DFT results

ordered W₀.₅Mo₀.₅S₂ [#59], 2D sheet, N = 3 layers | HSE06@PBE | electron affinity χ: 3.82 eV
Si₂GeO₆ [#5], neutral missing Ge atom, 36-atom simulation cell, with respect to the elemental phases | DFT-PBE (remark: doubtful: it includes the strain energy of another functional's geometry) | formation energy E_f: 12.21 eV
ordered Ga₀.₇₅Al₀.₂₅As [#160] | DFT-PBEsol | lattice parameter a: 4.024 angstrom | cell parameter along the c axis: 39.40 angstrom
Ca₂NI [#166], neutral missing I atom, 28-atom simulation cell, with respect to the elemental phases | DFT-PBEsol | formation energy E_f: 3.21 eV
tin zinc selenide (SnZnSe₂) [#160] | PBE+D3(BJ) | lattice parameter a: 3.977 angstrom | cell parameter along the c axis: 23.41 angstrom
CaO, (001) film, about 14 Å thick, with Mg for the outermost Ca | DFT-PBE | electron affinity χ: 2.72 eV
TiPI [#156], 2D sheet, 1L | hybrid DFT (HSE06) (remark: doubtful) | electron affinity χ: 3.58 eV
magnesium cadmium zinc oxide (MgCdZnO₃) [#44], neutral H in an interstitial position, 30-atom simulation cell, with respect to the elemental phases | DFT-PBEsol | formation energy E_f: 0.27 eV